DFT results

loss of one O atom from adsorbed RuO₃ to the Ru(101̄1) surface, leaving RuO₂* and O*; harmonic transition-state theory on rev-vdW-DF2 (remark: this method missed its lab check on barriers); log10 of the rate constant of the forward reaction in s⁻¹ at 200 °C: 12.0; log10 of the rate constant of the forward reaction in s⁻¹ at 300 °C: 12.2; log10 of the rate constant of the forward reaction in s⁻¹ at 400 °C: 12.3; common logarithm of the rate constant of the back reaction in s⁻¹ per site, at 300 °C and unit coverages: 0.8; log10 of the reaction probability per gas-surface collision at 300 °C: 0.0
elementary step BH₃* + F* ⟶ BH₂* + HF* on F-precovered Mo(110) at 7.1 F per nm², slab cell with a surface area of 1.12 nm²; harmonic transition-state theory on RPBE//rev-vdW-DF2 (remark: the layer rearranges into a higher form than its reference, and a lower one may exist); log10(k_f/s⁻¹) at 200 °C, per site at unit coverages: 1.0; log10(k_f/s⁻¹) at 300 °C, per site at unit coverages: 3.3; log10(k_f/s⁻¹) at 400 °C, per site at unit coverages: 4.9